Simulation summary

compound  symmetry  system  method  remark  result
Bi₂GeSeTe₃  R3m  -  rev-vdW-DF2  -  a 4.292 Å; unit cell dimension c 41.09 Å; mass density 7.238 g/cm^3; average nearest-neighbor distance 3.005 Å; mean layer spacing 13.70 Å
MoS₄W  P6̄m2  neutral V_Mo, periodic cell with 24 atoms  PBE+D3(BJ)  doubtful: the moment doesn't fit the electron count, so bands are partly filled on this k-mesh  M_tot per cell 1.812 μ_B; largest on-site spin moment 0.237 μ_B
TiTaSi4  F222  neutral Si vacancy (next to 9 Si, 2 Ta and 3 Ti), 36-atom cell, from the pure elements  MACE-MPA-0 (machine-learned potential)  -  ΔE_f 2.02 eV
CrKS₇Sb₂  C2  -  r²SCAN  doubtful: it includes the strain energy of another functional's geometry  enthalpy of formation -0.50 eV/atom
BiF₃  Pnma  (010) surface plane, 7.2 Å slab  PBEsol  -  CBM depth below vacuum 3.91 eV
N₂Nb₂SiTa₂  F222  -  MACE-MPA-0 (machine-learned potential)  -  average volume per atom 13.9 Å^3/atom
AuZn  P6₃/mmc  (101̄0) surface plane, 13.6 Å slab  RPBE  -  electronic density of states near the Fermi level (within about 0.2 eV) 0.287 states/eV per atom
MgZnF4  Cmmm  (100) surface, 10.1 Å film  PBEsol  -  CBM depth below vacuum 4.72 eV